Simulation summary

RPBE//rev-vdW-DF2 run on additional CO on Mo(110) already covered with 10.7 CO/nm², 1.12 nm² cell (remark: the same calculation in rev-vdW-DF2 missed its lab check on clean surfaces) finished: adsorption energy ΔE_ads (exothermic negative) = 0.01 eV, adsorption energy penalty vs. the clean surface (positive = weaker binding) = 1.46 eV
transition-state theory on r2SCAN+rVV10 run on single tungsten adatom on Cu(100) whose surface layer is a quarter Al (remark: not checked against measurements; the adatom is metastable, as it's lower once it enters or rearranges the surface; functionals disagree on its spin; the added element's arrangement is assumed) finished: single-path hopping rate in the most favourable direction at 25 °C = 0.96 s⁻¹, single-path hopping rate in the most favourable direction at 100 °C = 300 s⁻¹, single-path hopping rate in the most favourable direction at 250 °C = 210000 s⁻¹, single-path hopping rate in the most favourable direction at 400 °C = 8e+06 s⁻¹
HSE06 on r2SCAN geometries run on In-Ga-Zn oxide (amorphous, 2:1:3 metal atomic ratio), Ga atom (bonded to 4 O; 2.01 Å from the defect) at an O vacancy (charge 0; the missing O was bonded to 1 In, 1 Ga and 2 Zn; nearest metals Zn at 1.7 Å, In at 1.7 Å, Ga at 2.0 Å, Zn at 2.4 Å and Zn at 3.5 Å) (remark: such values missed their lab check; a learned potential made the glass; it may ionize in a larger cell; includes a lasting rearrangement of the glass) finished: NQCC C_Q for Ga-71 = 19.0 MHz
a collision-limit estimate on CCSD(T)//PBE0-D3(BJ) run on gas-phase reaction Pd(MeCp)2 → Pd(MeCp) + MeCp (remark: not checked against measurements; a ground state's spin is unsure) finished: log10 of the upper limit to the high-pressure-limit rate constant (s⁻¹) at 200 °C = -8.4, log10 of the upper limit to the high-pressure-limit rate constant (s⁻¹) at 300 °C = -3.4, log10 of the upper limit to the high-pressure-limit rate constant (s⁻¹) at 400 °C = 0.1
RPBE on rescaled rev-vdW-DF2 geometries run on F substituting for one Ta atom at a depth of 1.2 Å in Si-terminated TaSi2(10-12), F relaxes off the site (remark: the same calculation in rev-vdW-DF2 missed its lab check on pure metals; metastable, as the impurity lies over 1 eV lower away from the site) finished: substitutional formation energy E_f (μ_F from gaseous HF minus 1/2 H2, μ_Ta from bulk solid Ta) = 2.26 eV, energy of segregation from the corresponding site 4.2 Å deep to this site (negative if favorable) = -2.35 eV
scalar-relativistic r2SCAN run on neutral Cr atom interacting with a neutral Pt atom in vacuum, lowest electronic state found, spin-unrestricted finished: number of spin-up minus spin-down electrons with the atoms 0.7 Å apart = 4, number of spin-up minus spin-down electrons with the atoms 0.8 Å apart = 4, number of spin-up minus spin-down electrons with the atoms 0.9 Å apart = 4, number of spin-up minus spin-down electrons with the atoms 1 Å apart = 4, number of spin-up minus spin-down electrons with the atoms 1.1 Å apart = 4, number of spin-up minus spin-down electrons with the atoms 1.2 Å apart = 4
r2SCAN+rVV10 with PBEsol's Born charges and ε∞ run on Be-doped anatase TiO2 (1 Be substituting for Ti and 1 interstitial Be per 16 formula units), lowest arrangement found, stress-free, space group P1, the ideal anatase cell's axes a ≤ b, single domain at 0 K and fixed strain (remark: this method missed its lab check; the cell is polar, so this may be a frozen ferroelectric's response) finished: average static dielectric constant = 38.8, a-axis static dielectric constant = 38.8, b-axis static dielectric constant = 53.8, c-axis static dielectric constant = 23.7
r2SCAN+rVV10//rev-vdW-DF2 run on adsorbed RuF4 on Al-terminated RuAl(100) (remark: the same calculation in rev-vdW-DF2 missed its lab check on binding energies) finished: adsorption Gibbs free energy ΔG_ads(T, p) at T = 200 °C and p = 10 Pa, harmonic approximation = -6.99 eV, adsorption Gibbs free energy ΔG_ads(T, p) at T = 300 °C and p = 10 Pa, harmonic approximation = -6.68 eV, adsorption Gibbs free energy ΔG_ads(T, p) at T = 400 °C and p = 10 Pa, harmonic approximation = -6.39 eV
r²SCAN run on amorphous GaZnO_x (Ga/Zn = 1/5), O atom (bonded to 1 Ga and 3 Zn; 2.83 Å from the defect) at an O vacancy (charge 0; the missing O was bonded to 1 Ga and 2 Zn; nearest metals Ga at 1.6 Å, Zn at 1.6 Å, Zn at 1.7 Å, Zn at 3.2 Å and Ga at 3.3 Å) (remark: not checked against measurements; a learned potential made the glass; with the core hole its sign may differ) finished: initial-state contribution to the O 1s binding energy shift from the average over O atoms in the defect-free film = 0.27 eV, initial-state oxygen 1s core-electron binding energy minus that of the same atom without the defect = -0.07 eV
DD-r2SCAN run on beta-trisilicon tetranitride (P63/m), Ge atom occupying a N lattice site, on the N site with 3 Si neighbours at a mean 1.74 Å, net spin 1 μB at charge -2 and 0 μB at charge -3 (remark: it has rearranged away from the named sites; one charge is never the lowest (negative U); such values missed their lab check) finished: E(q = -2, Req of q = -3) − E(q = -2, Req of q = -2) = 1.78 eV, Huang–Rhys factor S for relaxation in charge state -2 from the geometry of charge state -3 = 32, ħω_eff, charge state q = -2, along the -2/-3 configuration coordinate = 53 meV, E(q = -3, Req of q = -2) − E(q = -3, Req of q = -3) = 1.57 eV, Huang–Rhys factor S for relaxation in charge state -3 from the geometry of charge state -2 = 23, ħω_eff, charge state q = -3, along the -2/-3 configuration coordinate = 62 meV
r²SCAN run on Al3Sc (Pm-3m), P migration by the interstitial mechanism, at the highest saddle for diffusion in three dimensions, P next to 3 Al and 2 Sc finished: vibrational quantum of P for the lower of two modes orthogonal to the reaction coordinate (rigid host) = 39 meV, ħω of P (stiffer of two modes perpendicular to the path, fixed host) = 60 meV
r2SCAN ΔSCF on r2SCAN+rVV10 geometries run on fluorinated (-111) surface of monoclinic HfO2 with 18.3 F atoms per nm², O atom (bonded to H and C, and to Hf of the surface; donating an H bond to F) of intact adsorbed iPrOH, coverage 0.76 per nm² (remark: its lab check passed, but had no case like this; the surface is metastable, as it has a lower form; a bond of the surface opens) finished: BE(O 1s) relative to E_vac of the surface prior to adsorption (single-line experimental calibration) = 539.55 eV, O 1s CLS relative to the substrate component = 1.71 eV, initial-state contribution to the substrate-referenced oxygen 1s binding-energy shift = 0.53 eV, relaxation contribution to the O 1s chemical shift with respect to the substrate peak = 1.18 eV
harmonic transition-state theory on RPBE//rev-vdW-DF2 run on loss of one O atom from adsorbed RuO3 to the Ru(0001) surface, leaving RuO2* and O*, at a silicon precoverage of 15.7 atoms per nm², 1.02 nm² cell (remark: the surface itself rearranges; an adsorbed state may be short-lived; the barrier may be far too high, as the path may not begin at the reactant's lowest pose; the layer is metastable; only an estimate, as no saddle converged) finished: log10 k_fwd (s⁻¹) at 200 °C = 11.8, log10 k_fwd (s⁻¹) at 300 °C = 12.1, log10 k_fwd (s⁻¹) at 400 °C = 12.3
transition-state theory on HSE06-D3(BJ)//r2SCAN+rVV10 run on amorphous SiO2 surface bearing 4.1 OH groups per nm², tetraisopropoxohafnium adsorbed on a full inhibitor layer of bis(dimethylamino)dimethylsilane (bound by SiMe2(NMe2)2 + H* → SiC4H12N* + C2H7N; 2.1 per nm²), 1.45 nm² cell, gas at 10 Pa (remark: not checked against measurements; one patch of a glass that a learned potential made; the slab has a lower form; with estimated vibrations) finished: log10 of the equilibrium fractional coverage by the intact molecule at 250 °C, ignoring reactions = -8.7
HSE06-D3(BJ)//r2SCAN+rVV10 run on H-covered 4H-SiC(0001) with bilayer steps, reaction H* + H* → H2(g) (recombinative desorption) at an atom of a step's edge and a top atom bonded to it (C-H and Si-H), 2.62 nm² cell (remark: not checked against measurements) finished: E_rxn to fully separated products = 3.12 eV, reaction energy, final state = products on the surface before desorption = 2.96 eV, desorption energy of the volatile product = 0.16 eV
PBEsol with spin–orbit coupling + Boltzmann transport run on MnP-type PtSi(010) with one adsorbed N atom per cell, 134 Å² surface cell (remark: the same calculation in r2SCAN missed its lab check on pure metals) finished: surface diffuseness 1 − p (0 = fully specular) = 0.687, surface-scattering contribution to the resistivity–thickness product per surface, thick-film limit, averaged over current directions = 19.07 μΩ cm nm, dρ/d(1/t) per surface in the thick-film limit, J ∥ [100] = 18.46 μΩ cm nm, dρ/d(1/t) per surface in the thick-film limit, J ∥ [001] = 19.63 μΩ cm nm, cross section for diffuse scattering per defect = 49.7 Å², Δ(ρt) relative to the clean surface, per defect per nm² = 13.81 μΩ cm nm
r²SCAN run on low-density a-InGaZnO4 model with ρ = 4.75 g·cm⁻³, Ga atom (neighbours O at 1.82, 1.84, 1.85 and 1.89 Å; nearest metal Zn at 2.71 Å; 4.13 Å from the defect) at an O vacancy (charge +1; the missing O was bonded to 2 In, 1 Ga and 1 Zn; nearest metals Ga at 1.9 Å, Zn at 2.4 Å, In at 2.7 Å, In at 2.8 Å and Zn at 3.4 Å) (remark: a learned potential made the glass; this form is never the stable one in HSE06) finished: s-orbital spin population in the atom's PAW sphere = 0.002 electrons, p-projected spin density integrated over the atomic PAW sphere = 0.003 electrons, atomic d spin population ρd within the PAW radius = 0.001 electrons
r2SCAN+rVV10 run on hydrogenated amorphous silicon carbonitride (a-SiCN:H, 21 at.% H, Si46N32C26H28 cell), reaction Si-H + HF → Si-F + H2 of one molecule with one Si-H bond, at one 1.47 Å bond picked for a low transition state, with the attacked Si bonded to 1 H, 2 N and 1 C, and the leaving H to 1 Si, in the product (remark: the glass is a bond-switching model) finished: r(Si_attacked–F_molecule) = 1.62 Å
HSE06 (partly with r2SCAN force constants) + T-matrix and Boltzmann transport run on corundum (aluminum(III) oxide), Se atom occupying an O lattice site, neutral, 1e20 defects/cm³, averaged over directions (remark: the same calculation in r2SCAN missed its lab check) finished: lattice thermal conductivity (T = 300 K, boundary mean free path Λb = 20 nm) = 10.1 W m⁻¹ K⁻¹, lattice thermal conductivity (T = 300 K, boundary mean free path Λb = 100 nm) = 15.3 W m⁻¹ K⁻¹, lattice thermal conductivity (T = 300 K, boundary mean free path Λb = 1000 nm) = 22.0 W m⁻¹ K⁻¹
ωB97M-V//ωB97X-D3(BJ) run on gaseous TaCl4(OiPr), name: tetrachloro(isopropoxo)tantalum finished: weight of Cl-centered 3p orbitals in the vertical-ionization hole orbital = 99 %, hole-orbital RMS radius (vertical ionisation) = 2.4 Å
scalar-relativistic PBE0 run on neutral Sb atom interacting with a neutral La atom in vacuum, lowest electronic state found, classical scattering by the repulsive part of the potential, by centre-of-mass energy (remark: not checked against measurements) finished: diffusion cross-section Q⁽¹⁾ at E = 100 eV = 6.24 Å², diffusion cross-section Q⁽¹⁾ at E = 300 eV = 3.86 Å², diffusion cross-section Q⁽¹⁾ at E = 1000 eV = 2.13 Å², diffusion cross-section Q⁽¹⁾ at E = 3000 eV = 1.14 Å²
r2SCAN-D4//ωB97X-D3(BJ) run on gas-phase dissociation GaMe2(CH2SiMe3) → GaMe2 + CH2SiMe3 (remark: not checked against measurements) finished: BDE at 0 K = 3.06 eV
PBEsol on r2SCAN+rVV10 geometries run on rutile (001) TiO2/SiO2 SL, 1 and 1 cation planes in turn, stress-free, space group Cmmm, the ideal rutile cell's axes a ≤ b (remark: this method missed its lab check) finished: high-frequency dielectric constant along a = 5.29, clamped-ion permittivity along the b axis = 5.29, clamped-ion dielectric constant in the c direction = 6.55
r2SCAN+rVV10 run on (111) surface of silicon with one H atop every top-layer Si atom, etch step (*Si)SiH2F → *SiF + SiH2(g) (SiH2 leaving), 1.15 nm² cell (remark: this method missed its lab check on barriers; the products lie above the transition state; the saddle covers only part of the step) finished: activation energy = 2.56 eV